amorphous InGaZnO4, Ga atom (bonded to 4 O; 3.39 Å from the defect) at an O vacancy holding one H (charge -1; as H on metal; the missing O was bonded to 1 Ga and 2 Zn; nearest metals Ga at 1.7 Å, Zn at 1.9 Å, Zn at 2.1 Å, Ga at 3.2 Å and Ga at 3.6 Å)
functional: r²SCAN
remark: such values missed their lab check; a learned potential made the glass; it may ionize in a larger cell; metals trap two of the electrons, and in HSE06 such forms are almost never as stable as charge +1
⁷¹Ga quadrupole coupling C_Q (eQV_zz/h): 22.0 MHz
η (EFG): 0.23

wurtzite GaN (P6<sub>3</sub>mc), nearest-neighbor Va<sub>N</sub>–As<sub>N</sub> pair, charge 0, spin 1/2, about Cs symmetry, nucleus: Ga with 3 N at 1.95 to 1.97 Å and 1 Ga at 2.61 Å, 3.21 Å from the atom with the most spin
functional: PBEsol on HSE06 geometries
nuclear quadrupole coupling constant (NQCC) of gallium-69: 21.0 MHz
N↑ − N↓ in the atom's Voronoi cell: 0.093 electrons

the reaction cyclo[C(CH2CH3)(O)CHCHCHCH]* + O* → cyclo[C(CH2CH3)(O)CHCCHCH]* + OH* on Rh(211)
functional: harmonic transition-state theory on rev-vdW-DF2
remark: this method missed its lab check on barriers
log10(k<sub>rev</sub>/s⁻¹) at 300 °C, per site at unit coverages: 6.6

sinoite (Si<sub>2</sub>N<sub>2</sub>O), nearest-neighbor Va<sub>Si</sub>–Va<sub>O</sub> pair, charge 0, spin 1, about C1 symmetry, nucleus: O with 2 Si at 1.61 to 1.64 Å, 5.21 Å from the atom with the most spin
functional: DD-PBE0 on HSE06 geometries
remark: the ground state is unsure
isotropic hyperfine interaction with the oxygen-17 nucleus: -2.31 MHz
A<sub>dip</sub>(¹⁷O) (A∥ = A<sub>iso</sub> + 2A_dip): -1.14 MHz
C<sub>Q</sub>(¹⁷O): -5.39 MHz
N↑ − N↓ in the atom's Voronoi cell: 0.011 electrons

nitrided SiO<sub>2</sub> on the (11-20) face of 4H-SiC, Si atom (bonded to 1 O at 1.64 Å, 2 N at 1.76 Å and 1 C at 1.87 Å; 0.8 Å into the 4H-SiC from the interface) in a stack
functional: r2SCAN ΔSCF on HSE06 geometries
remark: atoms' shifts narrowly missed their lab check; one small model of the interface; the frozen core made Si's shifts 12% too large in test molecules
ΔE<sub>B</sub>(Si 2p) referenced to the average line position inside the 4H-SiC layer: 1.25 eV

4H-SiC, W<sub>i</sub> defect, 4H polytype, neutral charge state, defect concentration 1 × 10²⁰ cm⁻³
functional: PBEsol (partly with r2SCAN force constants) + T-matrix and Boltzmann transport
remark: the same calculation in r2SCAN missed its lab check; from a small supercell, whose images affect the defect strongly; the force constants are rough
average rate of phonon scattering by defects at 2 THz from bond-stiffness changes alone: 0.16 ns⁻¹
average rate of phonon scattering by defects at 3 THz from bond-stiffness changes alone: 0.94 ns⁻¹
average rate of phonon scattering by defects at 4 THz from bond-stiffness changes alone: 4.1 ns⁻¹
average rate of phonon scattering by defects at 6 THz from bond-stiffness changes alone: 140 ns⁻¹
average rate of phonon scattering by defects at 8 THz from bond-stiffness changes alone: 170 ns⁻¹
average rate of phonon scattering by defects at 12 THz from bond-stiffness changes alone: 210 ns⁻¹

two-atom system of uncharged Zr and Pb in free space, energy: CM frame, scattering: classical, potential: repulsive part, state: lowest found
functional: scalar-relativistic CCSD(T)
remark: not checked against measurements; less sure, as one determinant describes the pair poorly
cross section for momentum transfer at an energy of 100 eV: 5.79 Å²
cross section for momentum transfer at an energy of 300 eV: 3.66 Å²
cross section for momentum transfer at an energy of 1000 eV: 2.08 Å²
cross section for momentum transfer at an energy of 3000 eV: 1.15 Å²

the gas-phase ligand exchange Ni(CH2CHCH2)2 + SiH2Cl2 → Ni(CH2CHCH2)Cl + SiH2ClCH2CHCH2
functional: r2SCAN-D4//ωB97X-D3(BJ)
remark: not checked against measurements; the saddle lies below the separated products
ΔH‡ (298 K, singlet path, vs. separated reactants): 48.9 kJ/mol